Simulation summary

Rh2PtNi (P3m1) was studied in DFT-PBEsol, where its formation energy equals 0.1 eV/atom.

TiCl4 (P2/c) was studied in r2SCAN+D3(BJ) (remark: doubtful), where its hole mass (harmonic mean over directions) equals 1.440 m_e.

GaInSb2 (Ima2) was studied in PET-OMAD-S (machine-learned potential), where its volume equals 32 Å³/atom.

Within PW91, orthorhombic Nb2GeS (Imm2) (remark: doubtful) is found to have a density of states within about 0.2 eV of the Fermi level of 0.197 states/eV per atom.

VWMo2Si8 (I-4m2) was studied in AM05, where its volume equals 13 Å³/atom.

hexagonal cadmium selenide was studied in PBEsol0, where its calculated band gap equals 1.9 eV. Measurements on it find a band gap of 1.74 eV (α, 298 K).

Within DFT-PBE, tetragonal NaCuSe (P4/nmm) (+0.8% (110) biaxial strain) is found to have a strain normal to the (110) plane of -0.802 %.

tetragonal Al5P4Bi (I-4) was studied in GFN1-xTB (tight binding), where its lowest optical phonon at the zone centre (negative if imaginary) equals 68.08 cm⁻¹.